First-principles data

A complex of a silicon-site vacancy and a substitutional boron impurity at the silicon site in zinc-blende SiC (3C polytype, charge -1, spin 1, about Cs symmetry, nucleus: C with 3 Si at 1.84 Å, with the most spin) was studied in DFT-HSE06 (remark: the ground state is unsure; may be spin-contaminated), where its isotropic HFCC for ¹³C equals 56.7 MHz, its b(¹³C) (where A∥ = a + 2b) equals 29.6 MHz, its spin-up minus spin-down electron count in the atom's Voronoi cell equals 0.694 electrons, its local s-channel spin population (PAW-sphere projection) equals 0.027 electrons and its l = 1 component of the spin population in the atom's PAW sphere equals 0.338 electrons.
Within PBEsol on HSE06 geometries, Mg on C's site next to Si on C's site in C (Fd-3m) (charge +1, spin 1/2, about Cs symmetry, nucleus: C with 4 C at 1.48 to 1.57 Å, 1.48 Å from the atom with the most spin, mean of 2 alike) (remark: probably depends on the cell's size) is found to have an isotropic HFCC for ¹³C of -5.07 MHz, a b(¹³C) (where A∥ = a + 2b) of 2.36 MHz and a spin-up minus spin-down electron count in the atom's Voronoi cell of 0.013 electrons.